Simulation summary

According to PBE force theorem, Monte Carlo, Co8H in No. 225 (transition: Curie) has a magnetic ordering temperature TC (force theorem) of 1229 K.
At the PBE force theorem, Monte Carlo level, MnCoIrGe in No. 216 (transition: Curie) shows a magnetic ordering temperature TC (force theorem) of 951 K.
At the PBE force theorem, Monte Carlo level, Heusler TiMnCo2 in No. 225 (transition: Curie) shows a magnetic ordering temperature TC (force theorem) of 966 K.
According to PBE force theorem, Monte Carlo, KCr5Se8 in No. 10 (transition: Curie) has a magnetic ordering temperature TC (force theorem) of 116 K.
At the PBE force theorem, Monte Carlo level, Mn2RhPt in No. 225 (transition: Curie) shows a magnetic ordering temperature TC (force theorem) of 243 K.
According to PBE force theorem, Monte Carlo, Fe7Co4Si5 in Amm2 (transition: Curie) has a magnetic ordering temperature TC (force theorem) of 831 K.
At the PBE force theorem, Monte Carlo level, Sr2CrRuO6 in No. 87 (transition: Curie) shows a magnetic ordering temperature TC (force theorem) of 620 K.
According to PBE force theorem, Monte Carlo, MnCo2Zn2 in No. 92 (transition: Curie) has a magnetic ordering temperature TC (force theorem) of 624 K.
At the PBE force theorem, Monte Carlo level, Co2VSi in No. 225 (transition: Curie) shows a magnetic ordering temperature TC (force theorem) of 415 K.
According to LDA force theorem, Monte Carlo, Fe7Sn in No. 229 (transition: Curie) has a magnetic ordering temperature TC (force theorem) of 1171 K.
According to PBE force theorem, Monte Carlo, HfFe5 in F-43m (transition: Curie) has a magnetic ordering temperature TC (force theorem) of 1389 K.
According to PBE force theorem, Monte Carlo, Ca2MnNi3 in R-3m (transition: Curie) has a magnetic ordering temperature TC (force theorem) of 288 K.
According to PBE force theorem, Monte Carlo, YMn2Co3 in No. 191 (transition: Curie) has a magnetic ordering temperature TC (force theorem) of 582 K.
According to PBE force theorem, Monte Carlo, YFe2Rh3Sb3 in No. 44 (transition: Curie) has a magnetic ordering temperature TC (force theorem) of 598 K.
At the PBE force theorem, Monte Carlo level, antiperovskite Co3PdN (transition: Curie) shows a magnetic ordering temperature TC (force theorem) of 775 K.
At the PBE force theorem, Monte Carlo level, YFe2Co3 in No. 191 (transition: Curie) shows a magnetic ordering temperature TC (force theorem) of 1363 K.
According to PBE force theorem, Monte Carlo, Fe2Co4AlSi in No. 123 (transition: Curie) has a magnetic ordering temperature TC (force theorem) of 1167 K.
According to PBE force theorem, Monte Carlo, MnAgAu in No. 62 (transition: Curie) has a magnetic ordering temperature TC (force theorem) of 698 K.
According to PBE force theorem, Monte Carlo, Y2Co15Zn2 in R-3m (transition: Curie) has a magnetic ordering temperature TC (force theorem) of 953 K.
At the PBE force theorem, Monte Carlo level, L12 MnPd3 in Pm-3m (transition: Curie) shows a magnetic ordering temperature TC (force theorem) of 153 K. In experiments on it, the Curie temperature is 190 K (L1_2 (Cu3Au type), ordered alloy, heat-treated under high pressure).
At the PBE force theorem, Monte Carlo level, Lu6VSb2 in P-62m (transition: Curie) shows a magnetic ordering temperature TC (force theorem) of 31 K.
At the PBE force theorem, Monte Carlo level, C14 Laves phase TiFe2 in No. 194 (transition: Curie) shows a magnetic ordering temperature TC (force theorem) of 843 K.
According to PBE force theorem, Monte Carlo, MnF3 in No. 15 (transition: Curie) has a magnetic ordering temperature TC (force theorem) of 84 K.
According to PBE force theorem, Monte Carlo, MnRhAs in No. 62 (transition: Curie) has a magnetic ordering temperature TC (force theorem) of 568 K. As measured, MnRhAs (P-62m) has a Curie temperature of 190.5 K (powder, onset of ferromagnetic component on cooling; antiferromagnetic again below 156.9 K, ac susceptibility).